Computed values

compound  symmetry  case  functional  remark  formation energy E_f [eV]
trigonal PbGe7  P3m1, No. 156  neutral germanium self-interstitial, supercell size: 32 atoms, chemical potential limit: Ge-rich  DFT-LDA  doubtful: it includes the strain energy of another functional's geometry  0.68
tetragonal ZrHfSi2O8  I-4, No. 82  neutral silicon vacancy (site 2 of 2), 60-atom supercell, elemental reference states  PW91  doubtful: it includes the strain energy of another functional's geometry  13.23
orthorhombic BiSeI  Pnma, No. 62  neutral iodine vacancy, 24-atom supercell, elemental reference states  PBE+D3(BJ)  -  2.42
trigonal PdTiGe  P31m, No. 157  neutral carbon interstitial, 27-atom supercell, elemental reference states  GGA-PBE  doubtful: it includes the strain energy of another functional's geometry  1.78
trigonal Al5GaPAs5  P3m1, No. 156  neutral aluminum vacancy (site 5 of 5), 36-atom supercell, elemental reference states  GGA-PBE  -  1.26
monoclinic ordered Sn0.25Ge0.75Te  Cm, No. 8  neutral tellurium vacancy (site 2 of 3), 24-atom supercell, elemental reference states  r²SCAN  doubtful: it includes the strain energy of another functional's geometry  1.34
3C-SiC  F-43m, No. 216  neutral silicon vacancy, supercell size: 54 atoms, chemical potential limit: C-rich  MACE-MPA-0 (machine-learned potential)  -  5.56
hexagonal ZrTe  P-6m2, No. 187  neutral zirconium vacancy, supercell size: 36 atoms, chemical potential limit: Te-rich  GGA-PBEsol  -  0.32